Simulation summary

According to r²SCAN, manganese mononitride(331) (space group F-43m, #216) has a surface energy γ of 1.32 J/m2.

According to r²SCAN, As1 Mg6 (space group C2/m, #12) has a ΔH_f of -0.23 eV per atom.

According to r2SCAN+rVV10, Ca2SnS4 (space group P21/m) (no spin) has a ΔH_f of -1.45 eV per atom.

According to r²SCAN, In1 S5 Ta1 Tl2 (space group I4/m, #87) has an average volume per atom of 26.2 A^3/atom.

According to r2SCAN+rVV10, RuWO5 (space group P21/c) has an average volume per atom of 10.9 A^3/atom.

According to r2SCAN+rVV10, Bi2 Zn1 Zr1 (space group I4/mcm, #140) has an average volume per atom of 24.0 A^3/atom.

According to r²SCAN, Fe1 Ga2 Ge1 (space group P42/mnm, #136) has a ΔH_f of 0.04 eV per atom.

According to AFQMC on cohesion (against r2SCAN), N4 O2 Sc4 Zr1 (space group C2/m, #12) has a change in cohesive energy on going from DFT to auxiliary-field QMC of -0.02 eV per atom.

According to r2SCAN+rVV10, S6 Sb2 Si1 (space group P2/c, #13) has a ΔH_f of -0.35 eV per atom.

At the r2SCAN+rVV10 level, Al4 As2 Se3 (space group Fdd2, #43) shows an average volume per atom of 23.9 A^3/atom.

According to r²SCAN, Ag2 Mg2 O5 Si1 (space group I4/mcm, #140) has a magnetic moment per atom of 0.00 μB per atom.

At the r2SCAN+DMFT at 600 K with U = 5 eV and a fixed double counting level, Ni1 Pd2 Zn1 (space group P4/mmm, #123) (u: 5.0, double counting: fixed, bands: r2scan, kelvin: 600) shows a minimum of the magnetic-ion character at the VBM and at the CBM (DMFT, 0 if gapless or if the gap is set by a wide band) of 0.00 %.